Computed values

Formula & System & Theory & Remark & Result \\
\hline
elementary step O2* → 2O* on Ru(0001) in the presence of 5.9 CH3* per nm² & cell cross-section 1.02 nm^2 & optB88-vdW//rev-vdW-DF2 & the same calculation in rev-vdW-DF2 missed its lab check on clean surfaces' barriers; any barrier to entering the layer is left out & apparent activation barrier, referenced to the gas-phase reactant -2.48 eV \\
PtCl2(CO)2* scission to PtCl(CO)2* + Cl* on Si-terminated PtSi (011) (axis convention b < a < c) precovered by 15.8 Si nm⁻² & cell cross-section 1.58 nm^2 & RPBE//rev-vdW-DF2 & the barrier may be too high, as the path starts above the reactants' lowest state; the saddle has no imaginary mode on a rigid slab; the search may have missed a lower arrangement of the layer; the saddle is mainly another motion than the bond's breaking & apparent activation barrier, referenced to the gas-phase reactant 0.25 eV \\
the reaction HCOOH* → HCOO* + H* on Mo(110) precovered with 1.8 CH2CHCHCH2 per nm² & 1.12 nm² cell & r²SCAN+rVV10//rev-vdW-DF2 & the same calculation in rev-vdW-DF2 missed its lab check on clean surfaces' barriers; the layer has a lower arrangement that the search missed; any barrier to entering the layer is left out & apparent activation barrier, referenced to the gas-phase reactant -1.35 eV \\
the reaction Ru(C6H6)(chd)* → Ru(cyclo[CCHCHCHCHCH])(chd)* + H* on Al-terminated RuAl(100) precovered with 1.9 CH3CH(CH2)CH3 per nm² & 1.61 nm² cell, chd: 1,3-cyclohexadiene & rev-vdW-DF2 & this method missed its lab check on clean surfaces' barriers; the barrier may be too low, as DFT didn't follow the whole path; any barrier to entering the layer is left out & apparent activation barrier, referenced to the gas-phase reactant -0.28 eV \\
reaction CpH* → (Cp)* + H* on Al/Cu-terminated θ-CuAl2(101) & - & RPBE//rev-vdW-DF2 & - & apparent activation barrier, referenced to the gas-phase reactant 0.70 eV \\
the reaction AlH3(N(CH3)3)* → AlH3* + N(CH3)3* on Rh(111) precovered with 1.9 acac per nm² & 1.57 nm² cell, acac: acetylacetonate & RPBE//rev-vdW-DF2 & the barrier may be too high, as the path starts above the reactants' lowest state; only an estimate, as no saddle converged & apparent activation barrier, referenced to the gas-phase reactant 0.38 eV \\
the reaction WO2* → WO* + O* on Si-terminated tetragonal WSi2(112) precovered with 16.9 Si per nm² & 1.24 nm² cell & r²SCAN+rVV10//rev-vdW-DF2 & the same calculation in rev-vdW-DF2 missed its lab check on clean surfaces' barriers; the layer has a lower arrangement that the search missed; the surface itself rearranges & apparent activation barrier, referenced to the gas-phase reactant -5.46 eV; ΔΔE_TS (covered − clean, each vs. gas phase) -0.60 eV \\
SiH3CH3_ad → CH3_ad + SiH3_ad on Cl-precovered NbSi2(10-12) (Si-term., 9.1 Cl_ad/nm²) & cell cross-section 1.53 nm^2 & rev-vdW-DF2 & this method missed its lab check on clean surfaces' barriers; the layer has a lower arrangement that the search missed; the surface itself rearranges; the layer rearranges into a lower form than its reference; the search may have missed a lower arrangement of the layer; may include a further rebuilding of the surface; only an estimate, as no saddle converged & apparent activation barrier, referenced to the gas-phase reactant 1.05 eV \\
the reaction SiBr3I* → SiBr2I* + Br* on Si-terminated Mo5Si3(110) & - & RPBE//rev-vdW-DF2 & DFT didn't follow the whole path & apparent activation barrier, referenced to the gas-phase reactant 0.53 eV \\
reaction CoCp(CO)2* → CoCp(CO)* + CO* on Si-terminated CoSi2(111) precovered with 6.1 I per nm² & cell cross-section 1.49 nm^2 & RPBE//rev-vdW-DF2 & the layer rearranges into a higher form than its reference, and a lower one may exist; the search may have missed a lower arrangement of the layer & apparent activation barrier, referenced to the gas-phase reactant 3.86 eV \\
dissociation of adsorbed CoH(PF3)4 into adsorbed CoH(PF3)3 and PF3 on mixed Co/Si-terminated CoSi(100) precovered with 20.5 cobalt atoms per nm² & cell cross-section 1.56 nm^2 & rev-vdW-DF2 & this method missed its lab check on clean surfaces' barriers; the path may rise further; only an estimate, as no saddle converged; further bonds break past the saddle & apparent activation barrier, referenced to the gas-phase reactant -0.42 eV \\
surface reaction N2H4(ads) → 2 NH2(ads) on Ir(111) with CO preadsorbed at a coverage of 7.8 nm⁻² & cell cross-section 1.03 nm^2 & rev-vdW-DF2 & this method missed its lab check on clean surfaces' barriers; the layer rearranges into a higher form than its reference, and a lower one may exist; any barrier to entering the layer is left out; the saddle is mainly another motion than the bond's breaking & apparent activation barrier, referenced to the gas-phase reactant -0.78 eV \\
reaction Ni(iPr-amd)2* → Ni(CH3CH(CH3)NC(CH2)NCH(CH3)CH3)(iPr-amd)* + H* on Ni/Si-terminated NiSi(111) precovered with 3.9 Cl per nm² & 1.54 nm² cell, iPr-amd: N,N'-diisopropylacetamidinate & r²SCAN+rVV10//rev-vdW-DF2 & the same calculation in rev-vdW-DF2 missed its lab check on clean surfaces' barriers; the saddle has no imaginary mode on a rigid slab; the surface itself rearranges; the layer rearranges into a higher form than its reference, and a lower one may exist; the search may have missed a lower arrangement of the layer & apparent activation barrier, referenced to the gas-phase reactant -1.11 eV \\